Within r2SCAN, a dilute Rh solute in fluorite-type CoSi2 [Fm-3m] is found to have a heat of solution of Rh of -1.45 eV, a heat of solution of Rh at saturation of 0.27 eV and a change of volume by one atom of Rh of 6.9 Å³.
Within r2SCAN, a dilute Rh solute in MnCo8 [I4/mmm] is found to have a heat of solution of Rh of -0.33 eV, a heat of solution of Rh at saturation of 0.06 eV and a change of volume by one atom of Rh of 1.7 Å³.